Calculated properties

At the r²SCAN level, cubic Li$_{2}$PbSn (#216) (remark: without LO-TO splitting) shows a highest zone-center phonon frequency of 214 cm⁻¹. At the PBEsol level, trigonal Sc$_{3}$As$_{2}$Se (#164) (remark: without LO-TO splitting) shows a highest zone-center phonon frequency of 264 cm⁻¹. According to PET-OMat-S (machine-learned potential), trigonal CsHgSbCl$_{6}$ (#149) (remark: without LO-TO splitting) has a highest zone-center phonon frequency of 237 cm⁻¹. According to r²SCAN+D3(BJ), triclinic C$_{2}$H$_{2}$BClF$_{3}$N (#2) (at 0.5 GPa) (remark: without LO-TO splitting) has a highest zone-center phonon frequency of 3157 cm⁻¹. At the PBEsol level, M'-type YTaO$_{4}$ (remark: without LO-TO splitting) shows a highest zone-center phonon frequency of 803 cm⁻¹. In experiments on YTaO4 (P2/c), the highest zone-centre phonon is 818 cm⁻¹ (M' (modified monoclinic), powder, Raman-active modes only, Raman spectroscopy). At the MACE-MPA-0 (machine-learned potential) level, AgPSe2 (R-3m) (remark: without LO-TO splitting) shows a highest zone-center phonon frequency of 291 cm⁻¹. According to PET-OMat-S (machine-learned potential), tetragonal V$_{3}$Ta$_{2}$Al (#123) (remark: without LO-TO splitting) has a highest zone-center phonon frequency of 316 cm⁻¹. At the MACE-MPA-0 (machine-learned potential) level, YTaGe (P4/nmm) (remark: without LO-TO splitting) shows a highest zone-center phonon frequency of 180 cm⁻¹. At the rev-vdW-DF2 level, rhombohedral AsCl$_{3}$ (#148) (remark: without LO-TO splitting) shows a highest zone-center phonon frequency of 366 cm⁻¹. At the HSE06+D3(BJ) level, monoclinic C$_{3}$H$_{5}$AuClN (#11) (at 2 GPa) (remark: without LO-TO splitting) shows a highest zone-center phonon frequency of 3188 cm⁻¹. At the PBEsol level, tetragonal TaIr (#129) (remark: without LO-TO splitting) shows a highest zone-center phonon frequency of 174 cm⁻¹. According to Stillinger-Weber (force field), monoclinic Cd$_{2}$Hg$_{3}$S$_{2}$Te$_{3}$ (#8) (remark: without LO-TO splitting) has a highest zone-center phonon frequency of 344 cm⁻¹.